First-principles data

Zr$_2$PtIrSi$_2$ (Pmn2$_1$, #31) by PBEsol → volume 15.9 Å³/atom
TiPtO$_4$ (I4$_1$md, #109) by PBEsol → electron effective mass 0.95 m_e